DFT-HSE06 gives ullmannite-type IrSbSe (carriers: electrons) a minimum eigenvalue of the electron effective mass tensor at the HSE06 level of 1.44 m0, an effective mass m* of electrons along the axis of largest mass from the HSE06 hybrid functional of 1.44 m0, an assured DOS mass md* for electrons from HSE06 of 1.91 m0, an electron complexity factor (HSE06) of 4.1, an assured Fermi surface complexity factor for electrons from HSE06 of 3.3 and a minimum same-k energy spacing from the lowest conduction band to the next near the conduction band minimum in HSE06 of 0.00 eV.